rhombohedral CuAlTi2O6 (R3), +1.2% biaxial strain in the (0001) plane by r2SCAN meta-GGA -> energy difference ΔE with respect to the unstrained lattice 4.017 meV atom⁻¹, direction-averaged in-plane stress σ_ip (positive for tension) 5.432 GPa